DFT results

## trigonal Al2NP (P3m1), (11-20)-plane biaxial strain: +2%
PET-OMAD-S (machine-learned potential) results
E_strain: 7.947 meV per atom
half-trace of the in-plane stress tensor (compression negative): 4.108 GPa

## rhombohedral AlLuLa2O6 (R-3), (0001)-plane biaxial strain: -2.25%
PET-OMat-S (machine-learned potential) results
E_strain: 12.78 meV per atom
half-trace of the in-plane stress tensor (compression negative): -6.927 GPa

## orthorhombic Ga2PdLa (Cmmm), uniaxial [001] strain of -1%
MACE-MPA-0 (machine-learned potential) results
E_strain: 0.419 meV per atom
uniaxial stress (+ tensile, − compressive): -0.607 GPa

## Ru5Pt (Pmmn), +0.75% biaxial strain in the (001) plane
MACE-MPA-0 (machine-learned potential) results
E_strain: 3.285 meV per atom
half-trace of the in-plane stress tensor (compression negative): 4.912 GPa

## rhombohedral bismuth (R-3m), (0001)-plane biaxial strain: +1.5%
PET-MAD-S 1.6 (machine-learned potential) results
E_strain: 2.561 meV per atom
half-trace of the in-plane stress tensor (compression negative): 0.770 GPa

## β-tungsten disilicide, (10-10)-plane biaxial strain: +2.25%, cell clamped out of plane
PET-OMAD-S (machine-learned potential) results
E_strain: 21.29 meV per atom
half-trace of the in-plane stress tensor (compression negative): 10.73 GPa

## rhombohedral In2Sc3N5 (R-3m), (0001)-plane biaxial strain: +1.5%, cell clamped out of plane
MACE-MPA-0+D3(BJ) (machine-learned potential) results
E_strain: 8.126 meV per atom
half-trace of the in-plane stress tensor (compression negative): 7.119 GPa

## tetragonal NiW (P4/mmm), (001)-plane biaxial strain: +0.8%
CHGNet 0.3.0 (machine-learned potential) results
E_strain: 1.246 meV per atom
half-trace of the in-plane stress tensor (compression negative): 1.632 GPa

## trigonal SiGe (P3m1), (11-20)-plane biaxial strain: +3%, cell clamped out of plane
Tersoff (force field) results
E_strain: 23.72 meV per atom
half-trace of the in-plane stress tensor (compression negative): 5.572 GPa

## trigonal GeBiGa3Te7 (P3m1), (0001)-plane biaxial strain: -0.75%
rVV10 results
E_strain: 0.534 meV per atom
half-trace of the in-plane stress tensor (compression negative): -0.439 GPa

## tetragonal Bi2AlIn (P-4m2), (001)-plane biaxial strain: +1.6%
PET-MAD-S 1.6 (machine-learned potential) results
E_strain: 3.208 meV per atom
half-trace of the in-plane stress tensor (compression negative): 0.912 GPa

## In2PAs (P-4m2), -1% biaxial strain in the (110) plane
PET-OMAD-S (machine-learned potential) results
E_strain: 1.360 meV per atom
half-trace of the in-plane stress tensor (compression negative): -0.799 GPa